DFT results

Task: estimate the r2SCAN result for Pt5In (Cmmm).
Answer: electron occupation of the 5d subshell per platinum atom 9.0, occupied Pt 5d band center relative to the Fermi level -3.26 eV, electron occupation of the 5s subshell per indium atom 1.1, occupied In 5s band center relative to the Fermi level -7.16 eV, electron occupation of the 5p subshell per indium atom 2.1 and occupied In 5p band center relative to the Fermi level -4.84 eV

Task: estimate the r2SCAN+rVV10 result for TaS2 (P63/mmc).
Answer: electron occupation of the 5d subshell per tantalum atom 3.8, electron occupation of the 3p subshell per sulfur atom 4.4 and occupied S 3p band center relative to the Fermi level -3.36 eV